With rVV10, we obtain for Al3InP3Sb in P3m1, #156 a Debye temperature from elastic constants of 363.5 K.

Calculations on Ru2TbB2 in I4/mmm, #139 with HSE12 yield a N(E) within ~0.2 eV of E_F of 0.201 states/eV per atom, an electron spin polarization in an energy window around E_F of 9.41 % and a largest atomic spin magnetic moment of 6.051 μB.